Computed values

Calculations on interstitial C in 3C-SiC (F-43m) (3C polytype, charge 0, spin 1, about D2d symmetry, nucleus: C with 1 C at 1.37 Å and 2 Si at 1.78 Å, part of the defect and with the most spin, mean of 2 alike) with DD-PBE0 on HSE06 geometries yield an isotropic ¹³C hyperfine coupling constant of 15.9 MHz, a ¹³C anisotropic hyperfine parameter b (A∥ = a + 2b) of 26.8 MHz and a Voronoi spin population of the atom of 0.675 electrons.
With PBEsol on HSE06 geometries, we obtain for substitutional copper in diamond (carbon) (charge -1, spin 1, about C2v symmetry, nucleus: C with 4 C at 1.50 to 1.56 Å, 2.61 Å from the atom with the most spin, mean of 4 alike) an isotropic ¹³C hyperfine coupling constant of -5.08 MHz, a ¹³C anisotropic hyperfine parameter b (A∥ = a + 2b) of 0.78 MHz and a Voronoi spin population of the atom of 0.006 electrons.